First-principles data

the reactant complex of the gas-phase reaction Ru(dmbd)(CO)2 + Si(NH2)4 → RuH(NHSi(NH2)3)(dmbd)(CO)2, singlet; second reactant: a molecular model of an amino group; surface modeled: silicon nitride; dmbd: 2,3-dimethylbutadiene; PW6B95-D3(BJ)//ωB97X-D3(BJ) (remark: not checked against measurements); enthalpy relative to the separated reactants at 298 K: -104.9 kJ/mol
V_O centre in the near-interface region of the SiO2/4H-SiC(11-20) system, a-SiO2 side, 1.7 Å from interface 2, site with 2 Si nearest neighbors; HSE06 (remark: one site in one model; the carrier is trapped on other atoms nearby; the defect moves or rebonds away from this site); net spin moment, q = -2: 0.00 μ_B; R_min(Si-Si) across the vacancy (charge -2): 2.50 Å
W(110) (clean surface), tetrakis(dimethylamido)hafnium adsorbed on a full inhibitor layer of (diethylamino)trimethylsilane (bound by SiMe3(NEt2) → SiC7H18N* + ½ H2; 2.0 per nm²), less one molecule per cell,, A = 1.48 nm² per cell; rev-vdW-DF2//r2SCAN+rVV10 (remark: not checked against measurements); E_ads of the molecule (negative = bound): -1.32 eV
substitutional F at the O site in a-InGaZnO with In:Ga:Zn = 3:1:1, O site, original bond lengths 1.91 Å (Zn), 2.02 Å (In), 2.03 Å (In); DD-PBE0 (remark: a learned potential made the glass; not checked against measurements; one site in one model; the ion has left its site, so it's more like an interstitial near a neutral vacancy; includes a lasting rearrangement of the glass); trap depth E_c − E_t (+/−): -0.83 eV
Ru(0001) (clean) vs. a-SiO2 (4.1 OH nm⁻²), initial uptake of tricarbonyl(trimethylenemethane)ruthenium after the inhibitor benzaldehyde (100 Pa; a layer with a one-molecule gap in each cell wherever it stays), precursor partial pressure 10 Pa; transition-state theory on optB88-vdW//r2SCAN+rVV10 (no better than guessing on published processes) (remark: r2SCAN+rVV10 missed its lab check on sticking probabilities; first steps on ideal surfaces, not a film's selectivity; one patch of a glass that a learned potential made; the limits are for a further step that takes 1 s or no time; the reference surface relaxed to a lower form; the slab has a lower form; this approach missed its lab check on selectivity; uptake on Ru(0001) may be too high); lower limit of the common logarithm of the Ru(0001)-to-SiO2 uptake-rate ratio at 250 °C: 1.0; lower limit of the common logarithm of the Ru(0001)-to-SiO2 uptake-rate ratio at 350 °C: 0.9; upper limit of the common logarithm of the uptake rate on Ru(0001) divided by that on SiO2, 250 °C: 3.3; upper limit of the common logarithm of the uptake rate on Ru(0001) divided by that on SiO2, 350 °C: 4.8
*N(CH3)3 → *CH3N(CH2)CH3 + *H on Al3Ta(110) (Al-terminated); harmonic transition-state theory on RPBE//rev-vdW-DF2; 200 °C forward rate constant, log10(k/s⁻¹): -3.3; 300 °C forward rate constant, log10(k/s⁻¹): -0.5; 400 °C forward rate constant, log10(k/s⁻¹): 1.5; log10 of the fraction of gas-phase collisions with the surface that lead to reaction at 300 °C: -15.4
the gas-phase ion-pair formation e⁻ + HfCl3(NC4H8) → HfCl2(NC4H8)⁺ + Cl⁻ + e⁻, ligand: pyrrolidino; r2SCAN-D4//ωB97X-D3(BJ) (remark: not checked against measurements); reaction threshold energy from thermochemistry at 0 K: 8.44 eV
gas-phase dissociative electron attachment e⁻ + GeMe(OH) → GeMe + OH⁻; B2GP-PLYP-D3(BJ)//ωB97X-D3(BJ) (remark: not checked against measurements); reaction threshold energy from thermochemistry at 0 K: 2.67 eV
gas-phase reaction MoO2(Me-amd)2 → MoO2(Me-amd) + Me-amd, Me-amd: N,N'-dimethylacetamidinato; a collision-limit estimate on ωB97M-V//PBE0-D3(BJ) (remark: not checked against measurements; unsure, as CCSD(T) disagrees); log10 of the upper-bound first-order rate constant (s⁻¹) in the high-pressure limit at 200 °C: -8.5; log10 of the upper-bound first-order rate constant (s⁻¹) in the high-pressure limit at 300 °C: -3.4; log10 of the upper-bound first-order rate constant (s⁻¹) in the high-pressure limit at 400 °C: 0.2
tetragonal tantalum arsenide (TaAs) (space group I41md, No. 109), freestanding 0.45 nm (112) film, 4 atomic layers thick, inequivalent surfaces, Ta termination on top, current in the [1-10] direction at 300 K; RPBE on rescaled r2SCAN geometries (remark: not checked against measurements; gapped, so only thermal carriers conduct and the value is very unsure); ballistic conductance per unit width G/W: 0.129 G₀/nm; ballistic conductance per unit cross-sectional area: 0.0219 ×10¹⁵ S/m²; ballistic conductance per unit area relative to bulk: 0.504; electrical conductivity normalized to the bulk value for the same constant relaxation time: 0.209
a-InZnO (In:Zn = 2:1), O atom (bonded to 4 In; 3.76 Å from the defect) at interstitial H (charge -1; as H on metal; nearest metals Zn at 1.6 Å, Zn at 1.7 Å, In at 3.0 Å, Zn at 3.3 Å and In at 3.4 Å); r2SCAN (remark: not checked against measurements; a learned potential made the glass; usually not the lowest form at this charge; without the cell's charged background, about 0.2 eV higher per unit of positive charge; with the core hole its sign may differ); initial-state O 1s core-level binding energy shift relative to the O average in the defect-free film: 0.15 eV; O 1s binding energy shift without final-state effects, relative to the same atom in the absence of the defect: 0.10 eV
SiGe (F-43m) with Sb on 1.56% of the Si sites (3.7×10²⁰ cm⁻³), ordered alloy, periodic array of neutral dopants, at the undoped r2SCAN lattice, no spin-orbit coupling; TASK on r2SCAN geometries (remark: the same calculation in HSE06 missed its lab check); Drude effective mass of the dopant-free host with as many conduction electrons, modelled with rigid bands: 0.323 m_e; bare plasma frequency ω_p of the pristine host under rigid-band n-type doping to the same carrier density: 1.25 eV
amorphous InGaZnO_x (In/Ga/Zn molar ratio 4/2/3), In atom (bonded to 4 O; to 5 O without the defect; 3.08 Å from the defect) at an O vacancy (charge +2; the missing O was bonded to 2 In and 2 Zn; nearest metals Zn at 2.3 Å, In at 2.5 Å, Zn at 2.6 Å, In at 3.1 Å and In at 3.3 Å); r2SCAN (remark: such values missed their lab check, which had only other elements; a learned potential made the glass); nuclear quadrupole interaction constant C_Q(¹¹⁵In): 360 MHz; EFG tensor asymmetry: 0.55
amorphous InGaZnO_x (In/Ga/Zn molar ratio 10/1/1), O atom (bonded to 3 In and 1 Ga; 2.69 Å from the defect) at an O vacancy holding two H (charge 0; as two H on metals; the missing O was bonded to 2 In, 1 Ga and 1 Zn; nearest metals Ga at 2.2 Å, Zn at 2.2 Å, In at 2.2 Å, In at 2.3 Å and In at 3.6 Å); r2SCAN (remark: not checked against measurements; a learned potential made the glass; with the core hole its sign may differ); initial-state O 1s core-level binding energy shift relative to the O average in the defect-free film: 0.14 eV; O 1s binding energy shift without final-state effects, relative to the same atom in the absence of the defect: 0.07 eV
pristine RuAl(110), Si atom (in C2H6Si; bonded to 2 C, and to 2 Ru of the surface) of reacted SiMe2Cl2 (split into C2H6Si (on Ru) and 2 × Cl (on Al and Ru)), adsorbed at an areal density of 1.00/nm²; RPBE ΔSCF on r2SCAN+rVV10 geometries (remark: not checked against measurements; other products may be lower); core-level Si 2p3/2 binding-energy shift (relative to Si bonded to 2 C and 2 Cl in gaseous SiMe2Cl2, after adding the adsorbate-free surface's work function): -4.07 eV
gas-phase dissociative ionization e⁻ + HfMe3 → HfMe2 + CH3⁺ + 2 e⁻; r2SCAN-D4//ωB97X-D3(BJ) (remark: not checked against measurements; the spin-orbit correction may lower a closed shell slightly too much); reaction threshold energy from thermochemistry at 0 K: 13.26 eV